DFT results

[r2SCAN, from the optical spectrum] CsGaAs (P-6m2): conduction-electron plasma energy = 3.80 eV
[PBE, from the optical spectrum] Li2Pd2Sn (R-3m), wavelength: 633, thickness: 10: conduction-electron plasma energy = 6.10 eV
[PBEsol, from the optical spectrum] CaSn (Cmmm), wavelength: 555, thickness: 10: conduction-electron plasma energy = 5.20 eV
[r2SCAN, from the optical spectrum] PdPo (P63/mmc): conduction-electron plasma energy = 6.33 eV
[r2SCAN, from the optical spectrum] A15 Mo3Si (Pm-3n): conduction-electron plasma energy = 5.86 eV
[r2SCAN, from the optical spectrum] PtSbS (Pmn21): conduction-electron plasma energy = 4.02 eV
[r2SCAN, from the optical spectrum] Li12Zn3Al3Sn2 (R3m): conduction-electron plasma energy = 5.05 eV
[r2SCAN+rVV10, from the optical spectrum] NdRu2Ir2B4 (P-4), wavelength: 633, thickness: 10: conduction-electron plasma energy = 2.59 eV
[r2SCAN, from the optical spectrum] KBa3Bi4O12 (Pmm2): conduction-electron plasma energy = 3.74 eV
[r2SCAN, from the optical spectrum] SrZn2Al2 (I4/mmm): conduction-electron plasma energy = 6.02 eV
[r2SCAN+rVV10, from the optical spectrum] CaAu (Cmcm): conduction-electron plasma energy = 4.91 eV
[r2SCAN, from the optical spectrum] AgNb3S6 (P-62m): conduction-electron plasma energy = 2.47 eV